Computed values

## IrCoNiAl3 (space group Amm2), neutral Co vacancy, 24-atom cell
DFT-PBEsol results
electronic DOS in a window of about ±0.4 eV centered on the Fermi energy: 0.393 states/eV per atom
total spin magnetic moment of the cell: 0.000 Bohr magnetons
maximum atom-resolved spin moment: 0.000 Bohr magnetons

## La8Ge5As (space group I-4, #82), point defect C_i^{0}, 28-atom cell
DFT-PBEsol results
electronic DOS in a window of about ±0.4 eV centered on the Fermi energy: 0.616 states/eV per atom

## thiospinel Lu2FeS4, point defect Br_S, 1 in 16
OFR2 results
electronic DOS in a window of about ±0.4 eV centered on the Fermi energy: 0.345 states/eV per atom
spin polarization near the Fermi level: -98.34 %
total spin magnetic moment of the cell: 15 Bohr magnetons
maximum atom-resolved spin moment: 3.240 Bohr magnetons

## NbAuAl (space group P-6m2)
HLE17 results
electronic DOS in a window of about ±0.4 eV centered on the Fermi energy: 0.745 states/eV per atom

## Y10Ga3As3 (space group P-62m, #189)
DFT (LDA) results
electronic DOS in a window of about ±0.4 eV centered on the Fermi energy: 0.800 states/eV per atom

## HoPtSi (space group Pnma, #62)
DFT-PBEsol results
electronic DOS in a window of about ±0.4 eV centered on the Fermi energy: 1.806 states/eV per atom
spin polarization near the Fermi level: -74.94 %
maximum atom-resolved spin moment: 3.654 Bohr magnetons

## MgLa4N (space group P-1, #2)
DFT (r2SCAN) results
electronic DOS in a window of about ±0.4 eV centered on the Fermi energy: 0.998 states/eV per atom

## Sc2AuAg3 (space group P4mm, #99), point defect In_Au, 1 in 4
DFT-PBEsol results
electronic DOS in a window of about ±0.4 eV centered on the Fermi energy: 0.341 states/eV per atom

## In4Ga3As2Sb5 (space group P1)
DFT (r2SCAN) results
electronic DOS in a window of about ±0.4 eV centered on the Fermi energy: 0.503 states/eV per atom

## HfFe6Ga6 (space group Immm, #71)
hybrid DFT (HSE06) results
electronic DOS in a window of about ±0.4 eV centered on the Fermi energy: 0.324 states/eV per atom
spin polarization near the Fermi level: -19.55 %
maximum atom-resolved spin moment: 2.897 Bohr magnetons

## Zr5C4O (space group C2/m, #12)
optB88-vdW results
electronic DOS in a window of about ±0.4 eV centered on the Fermi energy: 0.298 states/eV per atom

## TaMoS2Te2, point defect Sc_Ta in a sheet, 1 in 6
rev-vdW-DF2 results
electronic DOS in a window of about ±0.4 eV centered on the Fermi energy: 0.561 states/eV per atom